- quartz (SiO2) [P3221, #154], vanadium substituting for Si, charge -1, spin 1, about C2 symmetry, nucleus: Si with 4 O at 1.61 to 1.62 Å, 4.39 Å from the atom with the most spin, mean of 2 alike: DD-PBE0 on HSE06 geometries atomic spin population (Voronoi partitioning) 0.000 electrons
- c-Si, substitutional C next to a C interstitial defect (C_Si–C_i), charge 0, spin 1, about D2d symmetry, nucleus: Si with 4 Si at 2.35 Å, 3.43 Å from the atom with the most spin, mean of 8 alike: r2SCAN on HSE06 geometries atomic spin population (Voronoi partitioning) 0.040 electrons
- β-Si3N4 [P63/m], vacancy of Si next to interstitial O, charge -3, spin 1/2, about Cs symmetry, nucleus: Si with 4 N at 1.72 to 1.75 Å, 2.47 Å from the atom with the most spin, mean of 2 alike: hybrid DFT (HSE06) atomic spin population (Voronoi partitioning) 0.015 electrons, N_p↑ − N_p↓ in the atom's PAW sphere 0.003 electrons, d-orbital spin population in the atom's PAW sphere 0.005 electrons
- 4H-SiC, Mn substituting for Si (MnSi), 4H polytype, charge 0, spin 3/2, on the hexagonal site of Si, about C3v symmetry, nucleus: Si with 4 C at 1.87 to 1.89 Å, 3.12 Å from the atom with the most spin, mean of 3 alike: r2SCAN on HSE06 geometries (remark: may be spin-contaminated) atomic spin population (Voronoi partitioning) 0.024 electrons
- monoclinic HfO2, La substituting for Hf next to the O vacancy (LaHf–VO), charge 0, spin 1/2, on the O site with 3 Hf at a mean 2.08 Å, about C1 symmetry, nucleus: Hf with 6 O at 2.01 to 2.24 Å, 3.57 Å from the atom with the most spin: r2SCAN on HSE06 geometries atomic spin population (Voronoi partitioning) 0.229 electrons